compound; case; theory; remark; energy measured from the phase-separated perovskites 0.5 SrTiO3 + 0.5 LaAlO3 [meV per formula unit]
(111) SrTiO3/LaAlO3 perovskite SL; alternating layers 2 and 2 cation planes thick, mechanically free; r2SCAN+rVV10; not checked against measurements; 33.7